Calculated properties

Task: estimate the PET-MAD result for the (20-21) surface of MgTc3Co3P4 (P-6m2).
Answer: ETS for N2 dissociation (relaxed and evaluated with an ML potential) 0.47 eV, adsorption energy of intact N2 from a machine-learned potential, with geometries optimized by the same potential -1.21 eV and dissociative adsorption energy of N2 with fragments on neighboring sites, relaxed and evaluated with a machine-learned potential -1.55 eV

Task: estimate the DFT code (PBEsol) result for SiC: 4H-SiC with 2 C and 1 O added, and 1 Si removed, in charge state −1, structure 74d7f4.
Answer: E − E_initial 0.03 eV

Task: estimate the r2SCAN+rVV10 result for the (112) surface plane of orthorhombic Th2AuGe3 (#44).
Answer: surface energy per unit area 1.06 J/m²

Task: estimate the VASP (PBEsol with hybrid band edges) result for GaAs with 36% AlAs, doped with 10^19.9 cm⁻³ Be, grown at 900 °C with anion share 0.7 (remark: in holes, at the solubility limit).
Answer: log10 of the doping limit in cm⁻³ 19.60

Q: What does an optimally tuned hybrid (PBE-based, from HSE06's permittivity) give for rhombohedral SrCa4O5 (#166) (permittivity: HSE06)?
A: The tuned SR EXX fraction is 27.4 % and the WF spread Ω for the orbital used to tune the hybrid is 1.27 Å².

Task: estimate the r2SCAN+rVV10 result for zinc-blende GaSb (#216).
Answer: total magnetic moment per atom 0.00 μ_B/atom

Task: estimate the r2SCAN+rVV10 result for the (110) surface plane of tetragonal LaBi2 (#139).
Answer: surface energy per unit area 0.74 J/m²

Q: What does DFT (r2SCAN) give for Na3Dy5Cl18 (P3)?
A: The ΔHf is -2.49 eV per atom.

Task: estimate the DFT (PBE) result for ZrRu (B2) evaluated at 0.1 on the Ru-richness scale.
Answer: mean surface energy 1.74 J/m²

Task: estimate the DFT code (PBE) result for the GaN channel strained by −2.4% with In in its plane 3, covered by nine aluminum nitride planes and then NbC (remark: planes in order from the GaN).
Answer: ns 14.8 10¹²/cm², mean height of the potential barrier 2.14 eV, minimum nitride-plane buckling 0.61 angstrom, two-dimensional electron gas (2DEG) depth 6.01 angstrom and subband energy separation 1.15 eV

Task: estimate the r2SCAN+rVV10 result for the (010) surface of Pd2Pb2Ge (Cmc21).
Answer: surface energy per unit area 0.41 J/m²

Q: What does VASP (PBEsol with hybrid band edges) give for MoS2:Ta (N_Ta = 10^20 cm⁻³, T_growth = 675 °C, anion share = 1)?
A: The common logarithm of the number of holes per cubic centimeter is 18.80, the acceptor binding energy is 0.190 eV, the base-10 logarithm of the equilibrium solubility in cm⁻³ is 20.03 and the supersaturation (μ − μ_sat) is -0.0111 eV.

Q: What does DFT (r2SCAN) give for orthorhombic Fe3ZnAlB3 (#63)?
A: The energy above the convex hull of competing phases is 21 meV/atom and the DOS at EF is 0.18 per eV per atom.

Task: estimate the r2SCAN+rVV10 result for trigonal Cs3B2I9 (#164) (remark: the magnetic order is undecided).
Answer: total magnetic moment per atom 0.05 μ_B/atom

Task: estimate the VASP (PBEsol) result for GeSi grown at 900 °C with 10% Si and Ga doping of 10^20.25 cm⁻³.
Answer: common logarithm of the number of holes per cubic centimeter 20.25

Q: What does r2SCAN+rVV10 give for rhombohedral TlInCl6 (#148)?
A: The volume per atom is 24.9 Å^3/atom.